Computed values

According to r²SCAN, a (11$\bar{2}$0)-oriented surface of rhombohedral strontium nickel fluoride SrNiF$_6$ in R$\bar{3}$m (3.6 Å film) has a specific surface energy of 0.32 J/m².
According to GGA-PBEsol, a (11$\bar{2}$0)-oriented surface of trigonal BaRhO$_6$I in P312 (5.2 Å film) has a specific surface energy of 0.65 J/m².
At the LDA level, a (100)-oriented surface of tetragonal Cs$_2$TeCl$_4$Br$_2$ in I4/mmm (3.8 Å film) (remark: doubtful: it includes the strain energy of another functional's geometry) shows a specific surface energy of 0.16 J/m².
At the r²SCAN+SOC level, a (0001)-oriented surface of rhombohedral intermetallic Ag$_8$Cu in R$\bar{3}$ (20.8 Å film) (remark: doubtful: it includes the strain energy of another functional's geometry) shows a specific surface energy of 0.90 J/m².
At the LDA level, a (11$\bar{2}$0)-oriented surface of trigonal magnesium cadmium zinc selenide MgCdZnSe$_3$ in P3m1 (8.3 Å film) (remark: doubtful: it includes the strain energy of another functional's geometry) shows a specific surface energy of 0.46 J/m².
At the r²SCAN level, a (001)-oriented surface of monoclinic potassium sodium zinc oxide KNaZnO$_2$ in C2/c (6.7 Å film) shows a specific surface energy of 0.58 J/m².
At the HISS level, a (101)-oriented surface of tetragonal intermetallic Zr$_4$Ag in I4/mmm (9.4 Å film) (remark: doubtful: it includes the strain energy of another functional's geometry) shows a specific surface energy of 1.84 J/m².
At the r²SCAN level, a (11$\bar{2}$0)-oriented surface of rhombohedral B$_2$PSb in R3m (8.6 Å film) shows a specific surface energy of 1.12 J/m².
At the PET-MAD-S 1.6 (machine-learned potential) level, a (110)-oriented surface of monoclinic vanadium tungsten germanide VWGe$_4$ in C2/m (6.1 Å film) shows a specific surface energy of 1.53 J/m².
At the HISS level, a (001)-oriented surface of tetragonal scandium molybdenum oxide Sc$_2$MoO$_6$ in P4$_2$/mnm (18.5 Å film) (remark: doubtful: it includes the strain energy of another functional's geometry) shows a specific surface energy of 1.50 J/m².
According to optB86b-vdW, a (110)-oriented surface of tetragonal lanthanum antimonide (LaSb) in P4/mmm (17.5 Å film) has a specific surface energy of 0.89 J/m².
At the LDA level, the (100) surface of monoclinic HfO2 in P21/c (15.1 Å film) (remark: doubtful: it includes the strain energy of another functional's geometry) shows a specific surface energy of 2.03 J/m².
At the PET-OMat-S (machine-learned potential) level, a (110)-oriented surface of monoclinic thallium indium iodide Tl$_3$In$_2$I$_5$ in C2/m (9.2 Å film) shows a specific surface energy of 0.10 J/m².
At the EAM (force field) level, a (100)-oriented surface of tetragonal intermetallic Fe$_5$Co$_4$ in I4/mmm (8.4 Å film) shows a specific surface energy of 1.99 J/m².
According to r²SCAN+D3(BJ), a (100)-oriented surface of monoclinic intermetallic Mg$_2$IrZn$_2$ in C2/c (9.1 Å film) has a specific surface energy of 1.31 J/m².
According to PET-OMAD-S (machine-learned potential), a (100)-oriented surface of tetragonal BaZn$_2$AsSb in P4/nmm (7.3 Å film) has a specific surface energy of 0.49 J/m².